DFT results

compound, space group, case, functional, remark, result, experimental value
Al3Ga3P4Sb2, No. 25, "Te at the Sb position (Te_{Sb}) (next to 4 Ga), 1 in 4", GGA-PBE, -, theoretical widest DOS gap near the Fermi level EF 0.697 eV; theoretical HOMO-LUMO gap 0.000 eV, -
BaO3Ti, No. 221, -, WC, -, theoretical widest DOS gap near the Fermi level EF 1.754 eV; theoretical HOMO-LUMO gap 1.754 eV, "band gap = 3.41 eV (thermal gap from high-temperature equilibrium conductivity (above 600 C), conductivity minimum vs PO2)"
In2GaAlN4, I-4, "neutral Al-on-In antisite (site 2 of 2), 32-atom cell", HSE06@PBE, -, theoretical widest DOS gap near the Fermi level EF 2.150 eV; theoretical HOMO-LUMO gap 2.150 eV, -
Mn3O4, I41/amd, -, PW91, -, theoretical widest DOS gap near the Fermi level EF 0.441 eV; theoretical HOMO-LUMO gap 0.441 eV, -
GeSi, No. 164, -, r²SCAN, -, theoretical widest DOS gap near the Fermi level EF 0.316 eV; theoretical HOMO-LUMO gap 0.316 eV, "Si0.5Ge0.5 (alloy, amorphous): optical gap = 1.45 eV (film, hydrogenated a-Si,Ge:H, about 50 at.% Ge, glow discharge, Tauc plot)"
Al3GaSb4, No. 160, "Si at the Sb position (Si_{Sb}) (site 1 of 4), 1 in 16", GGA-PBE, -, theoretical widest DOS gap near the Fermi level EF 0.730 eV; theoretical HOMO-LUMO gap 0.000 eV, -
Ge3N8SiSn2, No. 8, -, optB88-vdW, -, theoretical widest DOS gap near the Fermi level EF 1.102 eV; theoretical HOMO-LUMO gap 1.102 eV, -
MoTe4W, No. 164, "Cl at the Te position (Cl_{Te}) (site 1 of 4), 1 in 24", HSEsol, -, theoretical widest DOS gap near the Fermi level EF 0.369 eV; theoretical HOMO-LUMO gap 0.000 eV; net spin magnetic moment per cell 1 μB; largest single-site spin moment (m_max) 0.288 μB, -
Li4H3ZnN3, Imm2, -, HSE03, -, theoretical widest DOS gap near the Fermi level EF 3.116 eV; theoretical HOMO-LUMO gap 3.116 eV, -
CsH4Rb3, No. 221, -, HSE06@PBE, -, theoretical widest DOS gap near the Fermi level EF 3.373 eV; theoretical HOMO-LUMO gap 3.373 eV, -
Si2Sr, No. 62, "neutral Sr-site vacancy (V_{Sr}) (9-fold site), 24-atom cell", PBE+D4, "doubtful: the moment doesn't fit the electron count, so bands are partly filled on this k-mesh", theoretical widest DOS gap near the Fermi level EF 0.409 eV; theoretical HOMO-LUMO gap 0.000 eV, "undoped Si2Sr (Si2Sr type, P4332): band gap = 0.04 eV (thermal gap from carrier density at 180-300 K, Hall carrier density)"
wurtzite BP, P63mc, "neutral B-on-P antisite, 36-atom cell", DFT-LDA, -, theoretical widest DOS gap near the Fermi level EF 0.527 eV; theoretical HOMO-LUMO gap 0.000 eV, "undoped BP (adamantine, F-43m): band gap = 2.0 eV (300 K)"